First-principles data

Within r2SCAN+rVV10, a surface Ti atom (bonded to 5 N, and to N of the adsorbate; 0.2 Å above the adsorbate-free surface's top heavy atom) beside the adsorbed product of the step Zr(NEtMe)4 → Zr(NEtMe)3* + NEtMe* on clean TiN(100) (0.86 nm⁻² coverage) (remark: the product may have lower forms) is found to have a distance from Ti to its nearest bonded N neighbour of 2.11 Å, a d_max(Ti–N) of 2.30 Å and a Ti–N bond length to the adsorbate of 1.98 Å.